Zr₃Te₂ in I4/mmm
functional: r2SCAN+D4
bulk modulus: 47 GPa

Cd₅Se₄S in R3m
functional: r2SCAN+rVV10
bulk modulus: 56 GPa

SnHf₃N in Cmcm
functional: DFT (LDA)
bulk modulus: 162 GPa

In3AsSe6 in P-1
functional: r2SCAN+rVV10
bulk modulus: 26 GPa

Ca2GaGeN in P21/m
functional: DFT-r2SCAN
bulk modulus: 40 GPa

antiperovskite PbSc₃B
functional: r2SCAN+rVV10
bulk modulus: 86 GPa

perovskite gadolinium scandate
functional: r2SCAN+rVV10
bulk modulus: 182 GPa

Nb₃Hf₃N in Fd3̄m
functional: DFT-r2SCAN
bulk modulus: 163 GPa

Sc4GeSe3 in R-3m
functional: r2SCAN+rVV10
bulk modulus: 85 GPa

Mn₈Ba₈O₂₁ in Pm
functional: r2SCAN+U
bulk modulus: 105 GPa

V₃Ti in Immm
functional: DFT-r2SCAN
bulk modulus: 120 GPa

Lu2CdSe4 in Fd-3m
functional: DFT-r2SCAN
bulk modulus: 61 GPa

BeZnO₂ in Pna2₁
functional: r2SCAN+rVV10
bulk modulus: 187 GPa

TiHf₂O₆ in P2₁/c
functional: DFT-r2SCAN
bulk modulus: 199 GPa

PtZrSc in Pnma
functional: DFT-r2SCAN
bulk modulus: 114 GPa

VCaO₂ in R3̄m
functional: r2SCAN+U
bulk modulus: 148 GPa